Within GGA-PBEsol, a neutral O interstitial in La3Zn2Sn2 [Immm] (35-atom cell) is found to have a density of states within about 0.4 eV of the Fermi energy of 0.808 states/eV per atom.

Within GGA-PBEsol, a neutral Co-on-In antisite (12-fold site) in HfCoIn5 [P4/mmm] (28-atom cell) is found to have a density of states within about 0.4 eV of the Fermi energy of 0.469 states/eV per atom, a spin polarization near the Fermi level of -4.17 %, a M_tot per cell of 0.286 μ_B and a largest local magnetic moment (spin contribution) of 0.473 μ_B.

Within HSE, L12 VPd3 is found to have a density of states within about 0.4 eV of the Fermi energy of 0.734 states/eV per atom, a spin polarization near the Fermi level of 41.40 % and a largest local magnetic moment (spin contribution) of 2.047 μ_B.

Hf2RuSi2 [#12] was studied in LDA, where its density of states within about 0.4 eV of the Fermi energy equals 0.497 states/eV per atom.

A W dopant on a Hf site (W(Hf)) in HfZrTi2N4 [#166] (1 out of 4) was studied in GGA-PBEsol, where its density of states within about 0.4 eV of the Fermi energy equals 0.381 states/eV per atom.

TiMo2NbTe8 [#25] was studied in optB88-vdW, where its density of states within about 0.4 eV of the Fermi energy equals 0.656 states/eV per atom.

Within r²SCAN, a W dopant on a vanadium site (W(V)) in V2MoIr [#225] (1 out of 16) is found to have a density of states within about 0.4 eV of the Fermi energy of 1.088 states/eV per atom.

Ag4AuSnBiSb [I212121] was studied in rMS-RPBEl, where its density of states within about 0.4 eV of the Fermi energy equals 0.349 states/eV per atom.

Within SCAN+rVV10, a neutral native Ga interstitial (Ga(i)) in In9GaSn2 [#123] (24-atom simulation cell) (remark: doubtful: a label or description may not fit the structure that was computed) is found to have a density of states within about 0.4 eV of the Fermi energy of 0.422 states/eV per atom.

Within GGA-PBEsol, a Pb dopant on a Ga site (Pb(Ga)) in LaGa2 [#227] (Pb doping level: 25%) is found to have a density of states within about 0.4 eV of the Fermi energy of 0.522 states/eV per atom.

Within HSE, an Au dopant on a Pt site (Au(Pt)) in RhPt2ZnO6 [#65] (1 out of 6) (remark: doubtful: the cell isn't fully relaxed) is found to have a density of states within about 0.4 eV of the Fermi energy of 0.044 states/eV per atom, a spin polarization near the Fermi level of -2.22 %, a M_tot per cell of 0.400 μ_B and a largest local magnetic moment (spin contribution) of 0.103 μ_B.

Within GGA-PBEsol, Sc substituting for Nb (site 3 of 7) in Ti3Nb13 [Amm2] (1 in 26) is found to have a density of states within about 0.4 eV of the Fermi energy of 1.459 states/eV per atom.

Within HSE, Ca2PtGe2 [#12] is found to have a density of states within about 0.4 eV of the Fermi energy of 0.320 states/eV per atom.

Within vdW-DF-cx, a neutral Fe antisite on the Co site (Fe(Co)) in ZrFeCo4 [#216] (24-atom simulation cell) is found to have a density of states within about 0.4 eV of the Fermi energy of 1.259 states/eV per atom, a spin polarization near the Fermi level of -62.12 %, a M_tot per cell of 30.89 μ_B and a largest local magnetic moment (spin contribution) of 2.774 μ_B.

Within r2SCAN+rVV10, ZrFeNi4 [#216] is found to have a density of states within about 0.4 eV of the Fermi energy of 0.848 states/eV per atom, a spin polarization near the Fermi level of -54.79 % and a largest local magnetic moment (spin contribution) of 3.229 μ_B.

Within GGA-PBEsol, a neutral Ge vacancy (8-fold site) in Zr5Ge4 [P63/mcm] (36-atom cell) is found to have a density of states within about 0.4 eV of the Fermi energy of 0.540 states/eV per atom.